Simulation summary

[HSE06 on r2SCAN geometries] low-density amorphous InGaZnO₄ (4.75 g/cm³), In atom (bonded to 6 O at 2.12 to 2.41 Å), defect-free quenched configuration #5 (remark: such values missed their lab check, which had only other elements; a learned potential made the glass): QCC C_Q for In-115 = 141 MHz